Simulation summary

bare Au(111) substrate, ordered monolayer of the alkyne C14H26 (R-C≡CH → RCC* + ½ H2, R = dodecyl), Γ = 4.58 molecules nm⁻², 1/cell / BEEF-vdW on rev-vdW-DF2 geometries (remark: this kind of calculation missed its lab check; such changes were mostly too negative; without the herringbone reconstruction) / work function shift ΔΦ on coating -2.03 eV
hexagonal V2AlC [P63/mmc], interstitial iron (Fe_i) diffusion / DFT-r2SCAN / m_Fe at the TS 1.95 μ_B / relaxation volume at the saddle point 12.9 Å^3 / shortest Fe–Al separation in the transition-state geometry 2.16 Å / shortest Fe–V separation in the transition-state geometry 2.35 Å
F/a-HfO2 at 6.7 F atoms nm⁻², surface F atom (bonded to Hf, and to Ta of the adsorbate; 2.0 Å below the adsorbate-free surface's top heavy atom) beside intact adsorbed TaCl5, at a coverage of 0.84/nm² / PBEsol ΔSCF on r2SCAN+rVV10 geometries (remark: its lab check passed, but had no case like this; one small patch, and a learned potential made the glass; the surface is metastable, as it has a lower form) / F 1s binding energy (referenced to the vacuum level of the adsorbate-free surface, calibrated to one measured line) 691.83 eV
OH-terminated amorphous InGaZnO4 (6.9 OH nm⁻²), band of the O-H stretch of OH bonded to two Zn (one mode per cell) at the reacting site before the step O-H* + SiH3(NiPr2) → O-SiH3* + HNiPr2, simulation cell of 1.2 nm² / DFT-PBEsol (remark: not checked against measurements; one small patch, and a learned potential made the glass) / IR intensity per cell with the field normal to the surface 15 km/mol
cubic InAl3P4 [P-43m], Ir_Al, ordered alloy, elemental reference states for all atomic chemical potentials / rev-vdW-DF2 with HSE06 band edges (remark: not checked against measurements) / defect formation enthalpy with the Fermi energy at midgap 2.54 eV / lowest-formation-energy charge state at midgap 0.00 e
acetylacetone (enol) adsorbed on α-quartz SiO2(0001) with 9.7 F per nm², molecular adsorption, coverage 0.70 nm⁻² / r2SCAN+rVV10 (remark: not checked against measurements) / electronic adsorption energy ΔE_ads, exothermic negative -0.44 eV
amorphous In-Ga oxide (In:Ga = 1:2), O atom (bonded to 1 In and 2 Ga; 3.97 Å from the defect) at interstitial H (charge -1; as H on metal; nearest metals Ga at 1.6 Å, In at 2.5 Å, Ga at 2.7 Å, Ga at 2.8 Å and In at 3.5 Å) / DFT-r2SCAN (remark: not checked against measurements; a learned potential made the glass; usually not the lowest form at this charge; includes a lasting rearrangement of the glass; without the cell's charged background, about 0.2 eV higher per unit of positive charge; with the core hole its sign may differ) / O 1s binding energy shift in the initial-state approximation, relative to the O mean in the pristine film -0.72 eV / defect-induced initial-state shift in the O 1s binding energy of the same atom -0.04 eV
Si4O5N2 on (001)-oriented Si, O vacancy with added F (charge +1; 0.3 Å into the amorphous Si4O5N2 from the interface; nearest its centre are F at 0.1 Å, Si at 1.7 Å and Si at 2.0 Å) in a stack / PBEsol on HSE06 geometries (remark: atoms' shifts narrowly missed their lab check; one small model of the interface) / initial-state Si 2p BE shift due to the defect for the atom with the lower of 2 distinct values 3.9 Å from its center 0.34 eV / initial-state ΔBE(Si 2p) due to the defect (single atom, higher ΔBE of 2 site types 3.9 Å from defect center) 0.46 eV / defect-induced initial-state ΔE_B(Si 2p) for one atom at a distance of 4.1 Å from the defect center 0.43 eV
excess hydrogen atom in a-Ta4N, one structural model, bottleneck (highest saddle) of the easiest percolating pathway, distances to Ta: 1.83, 1.92, 1.95 Å / DFT-r2SCAN (remark: a learned potential made the glass) / Bader charge on H -0.60 e / approx. partial volume V_H 2.1 Å^3 / displacement of the most displaced host atom (Ta) 0.22 Å
a shorted capacitor of wurtzite AlN (0001) between Ru(0001) electrodes, 8 cation planes thick, hcp Ru strained to fit the film, abrupt single-domain model, with 2/3 N added for each outermost cation at its top interface, at the top electrode / r2SCAN+rVV10 (remark: this method missed its lab check; includes any change in the interface's bonding) / electron barrier change ΔΦ_n upon polarization switching (away from the electrode minus toward it) -1.18 eV / effective screening length λ_eff -0.038 Å
Sc/P co-doped tetragonal Hf0.5Zr0.5O2 (P42/nmc) with 9.38% Sc and 9.38% P on the cation sites, zero stress, one Hf13Zr13Sc3P3O64 special quasirandom structure (SQS) / DFT-r2SCAN (remark: the same calculation in r2SCAN+rVV10 missed its lab check; the tetragonal cell is distorted, and is tetragonal only on average) / ΔE vs. Pca2_1 -139.5 meV per formula unit
amorphous Ga-Zn oxide (Ga:Zn = 1:5), O atom (bonded to 1 Ga and 3 Zn; 3.13 Å from the defect) at an O vacancy (charge +2; the missing O was bonded to 4 Zn; nearest metals Zn at 1.9 Å, Zn at 2.0 Å, Zn at 2.3 Å, Zn at 2.4 Å and Ga at 2.9 Å) / HSE06 on r2SCAN geometries (remark: such values missed their lab check; a learned potential made the glass) / ¹⁷O QCC (C_Q) -2.28 MHz
tetragonal HfSiO4 [I41/amd], Cu_Hf, charge -2, spin 1/2, about C2v symmetry, nucleus: Cu with 4 O at 2.06 to 2.11 Å, part of the defect and with the most spin / DFT-HSE06 / Voronoi spin population of the atom 0.848 electrons / s-projected spin magnetization within the atom's PAW sphere 0.009 electrons / d contribution to the site's PAW-sphere spin magnetisation 0.845 electrons
trigonal YOF, Cd_Y / DD-RSH-CAM / r_min(Cd–O), charge state q = +1 2.13 Å / distance of the Cd atom from the lattice site, charge +1 0.43 Å / r_min(Cd–O), charge state q = -3 2.46 Å / distance of the Cd atom from the lattice site, charge -3 0.41 Å / r_min(Cd–O), charge state q = -4 2.47 Å / distance of the Cd atom from the lattice site, charge -4 0.52 Å
amorphous In-Zn oxide (In:Zn = 2:1), O atom (bonded to 3 In; 3.89 Å from the defect) at an O vacancy holding one H (charge +1; as H on metal; the missing O was bonded to 3 In; nearest metals In at 2.0 Å, In at 2.3 Å, In at 3.4 Å, In at 3.6 Å and In at 3.8 Å) / LAK on r2SCAN geometries (remark: such values missed their lab check; a learned potential made the glass) / ¹⁷O QCC (C_Q) 2.83 MHz
fluorinated ZnO(10-10) (wurtzite) with F at 11.9 per nm², C atom (bonded to 2 H, O and C) of intact adsorbed EtOH, at a coverage of 0.75/nm² / r2SCAN ΔSCF on r2SCAN+rVV10 geometries (remark: its lab check passed, but had no case like this; the surface is metastable, as it has a lower form) / C 1s binding energy (referenced to the vacuum level of the adsorbate-free surface, calibrated to one measured line) 292.43 eV